First-principles data

Crystal, Space group, Case, Theory, Remark, Result
"B replacing Si at the CoSi2(111)/Ta(110) coincidence interface (Si-terminated CoSi2, bcc Ta)", -, "substitution at the most open Si site, coverage one solute per 1.22 nm², 5:8 surface-cell coincidence, twist 24.7°, Ta strained 0.5%/-1.5%", r²SCAN, "not checked against measurements; an idealized interface, with no sites tried inside the Ta", segregation energy relative to a substitutional site in bulk CoSi2 (negative = favorable segregation) -1.45 eV
alpha-quartz SiO2, P3221, "F on O's site next to Sn on Si's site, in its lowest form at each charge", HSE, not checked against measurements, relaxation volume in charge state 0 33.6 Å^3
"wurtzite GaN alloyed with Ca and Zr at 8.33% and 8.33% of the cation sites, respectively", -, "(0001) film, εxx = εyy = -2%, single SQS cell (Ga40Ca4Zr4N48), lowest unconstrained switching pathway found, 48 f.u. switched", HSE06 on r²SCAN+rVV10 geometries, not checked against measurements, "energy barrier to polarisation reversal, ΔEb 95.0 meV per formula unit"
As1 Ga1, F-43m, "under (111)[1-10] shear, all other stress components relaxed", GGA-PBEsol, -, true (Cauchy) shear stress when sheared by 1.4% 0.50 GPa; true (Cauchy) shear stress when sheared by 3.5% 1.23 GPa; true (Cauchy) shear stress when sheared by 7% 2.41 GPa; true (Cauchy) shear stress when sheared by 10.5% 3.47 GPa; true (Cauchy) shear stress when sheared by 14% 4.40 GPa; true (Cauchy) shear stress when sheared by 17.5% 5.14 GPa
rutile SnO2, P42/mnm, "F–Al defect pair (F_O–Al_Sn), charge +1, spin 1/2, about Cs symmetry, nucleus: Sn with 6 O at 2.02 to 2.24 Å, 2.24 Å from the atom with the most spin", r²SCAN on HSE06 geometries, the isotropic part lacks core polarization, isotropic component of the tin-119 hyperfine tensor 93.0 MHz; axial component b of the tin-119 hyperfine tensor (A∥ = A_iso + 2b) 4.53 MHz
all-amorphous Al2O3-on-InGa3Zn2O8 stack, -, O atom (bonded to 3 Al at 1.80 to 2.01 Å; 5.1 Å from the defect's centre; 3.2 Å into the amorphous Al2O3 from the interface) at an O vacancy (charge +2; 1.2 Å into the amorphous Al2O3 from the interface) in a stack, PBEsol ΔSCF on HSE06 geometries, atoms' shifts narrowly missed their lab check; one small model of the interface; includes a wider rearrangement of the stack; atoms move off their sites, "O 1s binding energy shift with respect to the same atom without the defect 0.90 eV; contribution of initial-state effects to the oxygen 1s XPS shift compared with the same atom without the defect 1.06 eV; O 1s ΔBE, final-state part (with defect minus without, same atom) -0.16 eV"
periodic bulk crystal of MgCl2, R-3m, etch reaction MgCl2(s) + 2 Hacnac(g) → Mg(acnac)2(g) + 2 HCl(g) (acnac = 4-iminopent-2-en-2-olate), RPBE//r²SCAN+rVV10, only r2SCAN+rVV10 has a lab check's verdict, overall reaction energy per atom removed 1.28 eV
elementary step Mo(PF3)5* + * → Mo(PF3)4* + PF3* on Si-terminated Mo5Si3(110), -, -, optB88-vdW//rev-vdW-DF2, this method puts whole depositions too far uphill, ΔE_rxn (species adsorbed separately) -1.19 eV
polar Pca2₁ Hf0.75Zr0.25O2 containing Gd on 6.25% of cation sites together with compensating O-site vacancies on 1.56% of O sites, -, "no applied stress, random alloy modelled by one Hf23Zr7Gd2O63 SQS, single-domain, axis convention: 1 the longest axis, 3 parallel to P on the fluorite-referenced branch", HSE, not checked against measurements, "piezoelectric tensor component d33 -1.7 pm/V; piezoelectric tensor component d31 -3.4 pm/V; piezoelectric tensor component d32 -1.9 pm/V; piezoelectric tensor component d15 -3.6 pm/V; piezoelectric tensor component d24 6.0 pm/V; effective d33,f of a film clamped by its substrate, along c -3.22 pm/V"
amorphous In-Ga-O with In:Ga = 1:1, -, "O atom (bonded to 1 In and 2 Ga; 2.97 Å from the defect) at an O vacancy holding one H (charge +1; as H on metal; the missing O was bonded to 1 In and 2 Ga; nearest metals Ga at 1.6 Å, In at 2.1 Å, Ga at 2.1 Å, In at 3.5 Å and Ga at 3.7 Å)", r²SCAN, "not checked against measurements; a learned potential made the glass; without the cell's charged background, about 0.2 eV higher per unit of positive charge; with the core hole its sign may differ", "O 1s binding energy shift without final-state effects, relative to the O average in the defect-free film 0.49 eV; initial-state ΔBE(O 1s) vs. the same atom without the defect 0.33 eV"
monoclinic HfO2, P21/c, "Sn–N defect pair (Sn_Hf–N_O), charge +2, spin 1/2, on the O site with 3 Hf at a mean 2.08 Å, about C1 symmetry, nucleus: O with 1 N at 1.39 Å and 3 Hf at 2.25 to 2.28 Å, 1.39 Å from the atom with the most spin", r²SCAN on HSE06 geometries, in a test radical the isotropic part was over 25% off the all-electron value, isotropic part of the ¹⁷O hyperfine tensor -23.4 MHz; anisotropic ¹⁷O hyperfine coupling constant b (A∥ = a + 2b) -20.7 MHz
the fourth intermediate in the aqueous cleavage of the Si-N bond of Si(CH3)(NH2)2-NHSiH3 (a cluster model of SiCN) by HF2⁻ with NH4⁺, -, "3 further explicit waters, etchant at 1 mol/L, its parts already together, associative path; at this point: adduct", ωB97M-V/SMD//B3LYP-D4, -, Si(central)–N(leaving) Wiberg index 0.45; central Si atomic charge (IAO) 1.74 e; q_IAO(leaving N) -0.95 e